Simulation summary

[PBEsol] VTaSi in I4/mmm, at the lattice parameters of ZrTaSi: density of states N(E) averaged over approximately EF ± 0.2 eV = 1.074 states/eV per atom
[r2SCAN] Sr₂PdPtAu₂Al₄ in Amm2, at the lattice parameters of Ca₂PdPtAu₂Al₄: density of states N(E) averaged over approximately EF ± 0.2 eV = 0.462 states/eV per atom
[r2SCAN] UAl3 in Pm-3m, +2.25% uniaxial strain along [001] (remark: not the ground state): density of states N(E) averaged over approximately EF ± 0.2 eV = 0.655 states/eV per atom, spin polarization ratio near the Fermi energy = 38.49 %, maximum spin magnetic moment on a single atom = 2.236 μB, E(ε) − E(0) = 4.548 meV/atom, σ (uniaxial, tension positive) = 3.305 GPa
[HSE06] La₂Al₂Pb₃Ge in P3m1, -0.8% [112̄0] uniaxial strain: density of states N(E) averaged over approximately EF ± 0.2 eV = 0.423 states/eV per atom, E(ε) − E(0) = 0.335 meV/atom, σ (uniaxial, tension positive) = -0.402 GPa